First-principles data

We ran rev-vdW-DF2 on r²SCAN+rVV10 geometries on the reaction As-As + H2 → As-H + H-As of one molecule with one As-As bond in a-As2Se3 (typical single bond, r = 2.54 Å, attacked As (2 Se, 1 As), leaving As (2 Se, 1 As, at 86° and 96° to the bond)) (remark: not checked against measurements; a learned potential made the glass) and found that its encounter complex energy relative to the infinitely separated molecule and glass is 0.17 eV.
We ran PBE0-D3(BJ) on r²SCAN+rVV10 geometries on the reaction Ge-S + H2S → Ge-SH + H-S of one molecule with one Ge-S bond in amorphous GeS2 (at one 2.42 Å bond picked for a low product, with the attacked Ge bonded to 2 S, and the leaving S to 2 Ge at an angle of 89° to the bond) (remark: not checked against measurements; a learned potential made the glass) and found that its encounter complex energy relative to the infinitely separated molecule and glass is 0.25 eV.